With PET-MAD corrected by r²SCAN, we obtain for Zr3GaC2 (space group #194) (temperature: 1600) a difference between the largest and the smallest expansion along the cell's axes, from 300 K to 1600 K, in dynamics under a potential corrected by DFT of 2.3 10⁻⁶/K.